DFT results

| Formula | Space group | System | Method | Remark | Result |
|---|---|---|---|---|---|
| β-Ga2O3 | C2/m | S on O's site next to a vacancy of O, on the O site with 3 Ga neighbours at a mean 1.91 Å and the O site with 3 Ga neighbours at a mean 1.87 Å, net spin 1 μB at charge +1 and 0 μB at charge 0, in a metastable form at charge +1 | DFT-r2SCAN | one charge is never the lowest (negative U); the host also self-traps holes; such barriers missed their lab check, and real ones can be far lower | hole capture barrier from Marcus theory (initial charge state 0) 0.00 eV |
| monoclinic HfO2 | P21/c | W on Hf's site next to interstitial H, net spin 0 μB at charge +3 and 1 μB at charge +2 | DFT-HSE06 | the pair isn't bound at some charges; such barriers missed their lab check, and real ones can be far lower | Marcus activation energy for electron capture by the defect in charge state +3 1.29 eV |
| HfZrO4 | Pc | vacancy of O next to a vacancy of Zr, on the O site with 1 Hf + 2 Zr neighbours at a mean 2.11 Å, net spin 0 μB at charge -2 and 1 μB at charge -3 | DFT-r2SCAN | the host also self-traps holes; from an extrapolated curve; such barriers missed their lab check, and real ones can be far lower | hole capture barrier from Marcus theory (initial charge state -3) 2.37 eV |
| 4H-carborundum | P6$_{3}$mc, No. 186 | complex formed by vanadium incorporated on the Si sublattice and Cl incorporated on the C sublattice, on the quasi-cubic site of C and the quasi-cubic site of Si, net spin 1 μB at charge +3 and 2 μB at charge +2 | HISS | such barriers missed their lab check, and real ones can be far lower | hole capture barrier from Marcus theory (initial charge state +2) 0.00 eV |